Compound & Space group & Theory & Formation energy from the elements [eV atom⁻¹] \\
\hline
TiNbO4 & Cm & r2SCAN+U & -3.08 \\